Computed values

Q: What does HSE06 give for the Bi1 I1 Sr2 (112̄0) surface (R3̄m, #166) (7.3 Å thick film)?
A: The computed minimum direct band gap is 0.785 eV.

Q: What does HSE06 give for the Cl2 F1 Rb1 (110) surface (P4/mmm, #123) (14.0 Å thick film)?
A: The computed minimum direct band gap is 4.241 eV.

Q: What does HSE06 give for Al2 Ga3 P4 Sb1 (Cm, #8)?
A: The computed minimum direct band gap is 1.601 eV.

Q: What does HSE06 give for the In1 Sb1 Se2 (101̄0) surface (R3̄m, #166) (12.0 Å thick film)?
A: The computed minimum direct band gap is 0.492 eV.

Task: estimate the SCAN+rVV10 result for the Ca1 O6 Ru2 (112̄0) surface (P3̄1m, #162) (5.2 Å thick film).
Answer: computed minimum direct band gap 0.279 eV

Task: estimate the rVV10 result for a nanosheet of H1 Se2 V1 (R3m, #160) (2 ML).
Answer: computed minimum direct band gap 1.594 eV

Q: What does PBEsol+D3(BJ) give for the (010) surface plane of imiterite (Ag₂HgS₂) (11.8 Å thick film)?
A: The computed minimum direct band gap is 0.860 eV.

Q: What does PBEsol give for the Mg1 Si1 Te4 Tl2 (100) surface (I4̄2m, #121) (4.2 Å thick film)?
A: The computed minimum direct band gap is 1.057 eV.